| crystal | symmetry | functional | result | measured |
|---|---|---|---|---|
| orthorhombic Zn(OH)F | Pnma | DFT-HSE06 | calculated electronic band gap 5.13 eV | Zn(OH)F (Pna21): optical gap 3.25 eV (298 K, indirect transition assumed in Tauc analysis, UV-Vis Tauc plot) |
| CaV2O6 | I4/mmm | r²SCAN+rVV10 | shear modulus G 40 GPa; E 98 GPa | - |